Calculated properties

| compound | symmetry | system | method | result | experimental value |
|---|---|---|---|---|---|
| yttrium copper arsenide (YCu$_3$As$_2$) | P-3m1 | - | PET-MAD-S 1.6 (machine-learned potential) | cell volume per atom 16.2 Å^3/atom | - |
| Bi1 Co2 In2 Ni2 Sb1 | Pm | 1 + 1 superlattice | HSE | computed band gap 0.00 eV | - |
| Bi2 Cs1 Pt2 Rb3 Sb2 | Amm2 | 1 + 1 superlattice | HSE | computed band gap 0.97 eV | - |
| Rh$_6$FeIr intermetallic | P-6m2 | 1 + 1 superlattice | TM | density of states N(E) averaged over approximately E$_F$ ± 0.4 eV 1.179 states/eV per atom; near-E$_F$ spin polarization 12.81 %; maximum local spin moment 3.144 μB | - |
| HfMn$_2$Co$_2$Zn intermetallic | P-4m2 | 2 + 2 superlattice | GGA-PBEsol | density ρ 10.41 g/cm³; mean nearest-neighbour (NN) spacing 2.485 angstrom; unit-cell parameter a 4.741 angstrom; lattice constant c 6.690 angstrom; average nearest-neighbor distance around Mn (CN = 6) 2.365 angstrom; average nearest-neighbor distance around Co (CN = 6) 2.373 angstrom | - |
| Mn$_2$FeAl intermetallic | P4/mmm | - | GGA-PBEsol | magnetic moment 1.34 μ_B/atom | - |
| barium tantalum oxide (BaTaO$_3$) | Pm-3m | - | r²SCAN | cell volume per atom 13.7 Å^3/atom | - |
| Li2Au2SeS | C2/m | 2 + 2 superlattice | GGA-PBEsol | cell volume per atom 23.4 Å^3/atom | - |
| molybdenum tungsten boride (MoWB$_4$) | R3m | 1 + 1 superlattice | r²SCAN | density ρ 9.774 g/cm³; mean nearest-neighbour (NN) spacing 1.936 angstrom; unit-cell parameter a 3.015 angstrom; lattice constant c 20.92 angstrom; average nearest-neighbor distance around Mo (CN = 10) 2.341 angstrom; average nearest-neighbor distance around W (CN = 10) 2.340 angstrom | - |
| CuIrAl10 | Pmmm | 1 + 1 superlattice | PET-MAD-S 1.6 (machine-learned potential) | bulk modulus 99 GPa | - |
| MgAl2Se4 | I-4 | - | HSE | computed band gap 3.73 eV | - |
| Ca1 Mg1 N3 P1 | Cm | 1 + 1 superlattice | SevenNet-0 (machine-learned potential) | enthalpy of formation -1.00 eV/atom | - |
| indium niobate | P2$_1$2$_1$2 | - | GGA-PBEsol | computed band gap 2.25 eV | - |
| 3R-niobium diselenide | - | - | HSE06+D3(BJ) | bulk modulus 60 GPa | NbSe2 (P63/mmc): bulk modulus = 41 GPa |
| lithium copper aluminum selenide (LiCuAl$_2$Se$_4$) | I-4 | - | GGA-PBEsol | effective mass of electrons 0.17 m₀ | - |
| Ru$_3$Ir intermetallic | P6$_3$/mmc | - | GGA-PBEsol | enthalpy of formation -0.05 eV/atom | - |
| Cr$_4$CoRh intermetallic | Pmma | 2 + 2 superlattice | PET-OMat-S (machine-learned potential) | isotropic shear modulus μ (Hill approximation) 95.76 GPa; Young's modulus (Voigt–Reuss–Hill average) 252.1 GPa; Hill-averaged Poisson ratio 0.316; v$_L$ (polycrystal) 6.460 km/s; isotropic aggregate V$_S$ 3.350 km/s; θ$_D$ from elastic constants 487.7 K | - |
| S2 Se2 V1 Zn2 | C2 | 1 + 1 superlattice | SevenNet-l3i5 (machine-learned potential) | enthalpy of formation -0.64 eV/atom | - |
| niobium platinum germanide (NbPtGe) | Pnma | - | GGA-PBEsol | cell volume per atom 15.7 Å^3/atom | - |
| Co2 Ge1 Si1 | Pm | 4 + 4 superlattice | GGA-PBEsol | density of states N(E) averaged over approximately E$_F$ ± 0.4 eV 0.613 states/eV per atom | - |
| W2HfVS8 | Pmm2 | 1 + 1 superlattice | r²SCAN+D3(BJ) | density ρ 6.285 g/cm³; mean nearest-neighbour (NN) spacing 2.405 angstrom; unit-cell parameter a 3.245 angstrom; cell parameter along the b axis 12.26 angstrom; lattice constant c 5.667 angstrom; average nearest-neighbor distance around V (CN = 6) 2.375 angstrom | - |
| Ga2 S1 Se2 | I4$_1$md | - | r²SCAN+rVV10 | median photon energy hν for optical transitions 5.957 eV | - |
| cubic potassium tantalate | - | - | RS-DDH | computed band gap 3.72 eV | band gap = 3.6 eV (n-type) |
| Y$_3$PtZn$_2$ intermetallic | P4/mmm | - | r²SCAN | cell volume per atom 22.0 Å^3/atom | - |